Simulation summary

ZnCoZrSc (#216), scandium-site hafnium (HfSc), 1 in 8 by hybrid DFT (HSE06) -> mean density of states in a window of roughly ±0.4 eV centred on E_F 0.451 states/eV per atom, near-E_F spin polarization 18.79 %, M_tot per cell 5.605 μB, maximum local spin moment 1.881 μB
SrAu2AgZn2 (P-3m1) by r2SCAN+D3(BJ)-ATM (remark: doubtful) -> mean density of states in a window of roughly ±0.4 eV centred on E_F 0.386 states/eV per atom
Ir4ZrMg3 (#123), neutral magnesium vacancy (VMg) (site 3 of 3), 32-atom cell by r2SCAN+SOC -> mean density of states in a window of roughly ±0.4 eV centred on E_F 0.506 states/eV per atom
AlLa3O (#221), neutral hydrogen interstitial defect (H_{i}), 40-atom cell by DFT (r2SCAN) -> mean density of states in a window of roughly ±0.4 eV centred on E_F 0.653 states/eV per atom
MoP2 (#36), molybdenum-site zirconium (ZrMo), 1 in 12 by DFT (LDA) -> mean density of states in a window of roughly ±0.4 eV centred on E_F 0.229 states/eV per atom
Ba2RuFeO6 (Fm-3m) by DFT (LDA) (remark: not the ground state; doubtful) -> mean density of states in a window of roughly ±0.4 eV centred on E_F 0.520 states/eV per atom, near-E_F spin polarization 25.49 %, maximum local spin moment 3.529 μB
Ni3CoHf2Si4 (#115), neutral nickel on the hafnium site (NiHf), 40-atom cell by r2SCAN+rVV10 -> mean density of states in a window of roughly ±0.4 eV centred on E_F 0.501 states/eV per atom, near-E_F spin polarization 3.35 %, M_tot per cell 4.11 μB, maximum local spin moment 0.877 μB
Ta2ZnBr6 (C2/m) by rev-vdW-DF2 (remark: doubtful: the average over energy may be far from the value at the Fermi level itself, and can even change the other way) -> mean density of states in a window of roughly ±0.4 eV centred on E_F 0.400 states/eV per atom
MoCo3Al2 (P4/mmm) by mBEEF -> mean density of states in a window of roughly ±0.4 eV centred on E_F 0.476 states/eV per atom
Sr2Ca6IrPd (Fm-3m), neutral Sr vacancy, 30-atom cell by HISS -> mean density of states in a window of roughly ±0.4 eV centred on E_F 0.596 states/eV per atom
CuPdLa2Ge2 (#187) by AM05 -> mean density of states in a window of roughly ±0.4 eV centred on E_F 0.674 states/eV per atom
AlWTi2 (#123), neutral aluminum vacancy (VAl), 32-atom cell by DFT-PBEsol -> mean density of states in a window of roughly ±0.4 eV centred on E_F 0.767 states/eV per atom